| Crystal | Space group | Case | Theory | Remark | Highest zone-center phonon [cm-1] |
|---|---|---|---|---|---|
| Au5SiP | P4/mmm | - | PBEsol | without LO-TO splitting | 219 |
| titanium zirconium tungsten silicide (TiZrW2Si2) | I4mm | - | HSE06 | without LO-TO splitting | 405 |
| Ba2SH2 | P-3m1 | at 3 GPa | PBEsol | without LO-TO splitting | 796 |
| SrSc2Se4 | Fd-3m | on the lattice of SrLu2Se4 | PBEsol | without LO-TO splitting | 244 |
| calcium platinum phosphide (CaPt3P) | P4mm | - | PBEsol | without LO-TO splitting | 459 |
| intermetallic Zr2IrNi3 | R-3m | - | r2SCAN | without LO-TO splitting | 325 |
| mercury cadmium tin telluride (HgCd2Sn2Te5) | Imm2 | cell parameters taken from HgPb2Sn2Te5 | PBEsol | without LO-TO splitting | 106 |
| Ag2Te2S | C2/m | - | r2SCAN | without LO-TO splitting | 307 |